Task: estimate the rSCAN result for orthorhombic CaTiO3 (remark: doubtful: it includes the strain energy of another functional's geometry).
Answer: E_form -3.50 eV atom⁻¹
As measured, it has a formation enthalpy of -1660.6 kJ/mol (298 K).

Task: estimate the SevenNet-0 (machine-learned potential) result for Mg5Pd6Sn (space group P2/m) (remark: doubtful).
Answer: E_form -0.73 eV atom⁻¹

Q: What does MACE-MPA-0 (machine-learned potential) give for Hf3Zr2TaN6 (space group P3m1)?
A: The E_form is -1.64 eV atom⁻¹.

Task: estimate the DFT (LDA) result for Rb2HgO2 (space group I4/mmm) (remark: doubtful: it includes the strain energy of another functional's geometry).
Answer: E_form -1.18 eV atom⁻¹

Q: What does SevenNet-l3i5 (machine-learned potential) give for ordered ScZr0.5Ti1.5MnP2 (space group Cm)?
A: The E_form is -0.97 eV atom⁻¹.

Task: estimate the DFT-r2SCAN result for BaPdSn3 (space group I4mm).
Answer: E_form -0.68 eV atom⁻¹

Q: What does PET-OMAD-S (machine-learned potential) give for Ca2MgAg3 (space group P-3m1)?
A: The E_form is -0.25 eV atom⁻¹.

Q: What does r2SCAN+rVV10 give for SrGe2I5Br (space group Cm)?
A: The E_form is -1.12 eV atom⁻¹.

Q: What does PET-OMat-S+D3(BJ) (machine-learned potential) give for ordered Sc0.25Ga0.25Al0.25In0.25N (space group Pm)?
A: The E_form is -0.91 eV atom⁻¹.

Q: What does DFT-r2SCAN give for Ti3GaAl2 (space group C2/m)?
A: The E_form is -0.48 eV atom⁻¹.

Q: What does DFT-HSE06 give for Ag8As (space group I4/mmm) (remark: doubtful: it includes the strain energy of another functional's geometry)?
A: The E_form is 0.04 eV atom⁻¹.

Task: estimate the DFT-HSE06 result for ordered TaPtSi0.75Ge0.25 (space group Pm).
Answer: E_form -0.79 eV atom⁻¹

Task: estimate the DFT (LDA) result for ordered MoSe0.75Te1.25 (space group Cm) (remark: doubtful: it includes the strain energy of another functional's geometry).
Answer: E_form -0.43 eV atom⁻¹

Q: What does DFT-PBEsol give for Ga3PAsSb (space group Cmc21)?
A: The E_form is -0.24 eV atom⁻¹.

Q: What does DFT-r2SCAN give for ordered Hf0.5Ti0.5MoWO9 (space group I4mm)?
A: The E_form is -2.08 eV atom⁻¹.

Q: What does DFT-PBEsol give for Cs2NH5 (space group Cm)?
A: The E_form is -0.30 eV atom⁻¹.